Computed values

Formula & System & Method & Remark & Result \\
\hline
amorphous Ga-Zn-O with Ga:Zn = 2:1 & O atom (of those within 4 Å) whose 1s level changes most at interstitial H (charge -1) & r²SCAN & such values missed their lab check; a learned potential made the glass; some sites include a lasting rearrangement of the glass; most sites probably have a lower form & average of abs(C_Q) for oxygen-17 over the 7 sites where it is bound to 3 Ga 5.28 MHz; mean magnitude of the ¹⁷O quadrupolar coupling constant C_Q over the 4 sites coordinated by 1 Ga and 2 Zn 4.55 MHz \\
a-In–Ga–Zn–O with cation ratio In:Ga:Zn = 2:1:2 & O atom (of those within 4 Å) whose 1s level changes most at interstitial H (charge -1) & HSE06 on r²SCAN geometries & such values missed their lab check; a learned potential made the glass; some sites aren't minima in HSE06; some sites include a lasting rearrangement of the glass; most sites probably have a lower form & mean absolute value of C_Q(O-17) over the 5 sites bonded to 1 In, 1 Ga plus 1 Zn 4.49 MHz; mean magnitude of the ¹⁷O quadrupolar coupling constant C_Q over the 4 sites coordinated by 1 In and 3 Zn 3.18 MHz \\
amorphous InGaZnO₄ generated with a cooling rate of 3 K/ps & hydroxyl's O at interstitial H (charge -1; with two electrons trapped on metals) & r²SCAN & such values missed their lab check; a learned potential made the glass; some sites may ionize in a larger cell; some sites aren't minima in HSE06; most sites include a lasting rearrangement of the glass; most sites are probably less stable than at charge +1 & mean absolute nuclear quadrupole coupling constant C_Q of oxygen-17 across 33 sites 5.58 MHz; minimum magnitude of the ¹⁷O quadrupolar coupling constant C_Q over 33 sites 3.09 MHz; ¹⁷O NMR quadrupolar coupling magnitude abs(C_Q), highest of 33 sites 7.65 MHz; standard deviation (1σ) of the magnitude of the ¹⁷O quadrupolar coupling constant C_Q over 33 sites 1.14 MHz; mean magnitude of the ¹⁷O quadrupolar coupling constant C_Q over the 4 sites coordinated by 1 Ga and 1 Zn 6.19 MHz; mean magnitude of the ¹⁷O quadrupolar coupling constant C_Q over the 4 sites coordinated by 2 In and 1 Zn 4.83 MHz \\